compound; symmetry; system; functional; remark; γ_surf [J m-2]
tetragonal Ge2 Mo3 Si4; I4/mmm, No. 139; (1 1 0) slab, 9.1 Å slab; HSE; doubtful: it includes the strain energy of another functional's geometry; 2.31